DFT results

AuTaO4 (space group P2/c) by DFT (PBE) -> mean distance from the Au site to its 6 nearest neighbours 2.243 Å
lithium cobalt gold oxide (Li3Co2AuO6) (space group C2/m, No. 12) by DFT (PBEsol) -> mean distance from the Au site to its 6 nearest neighbours 2.309 Å
sodium aurate (space group C2/m, No. 12) by DFT (r2SCAN) -> mean distance from the Au site to its 6 nearest neighbours 2.354 Å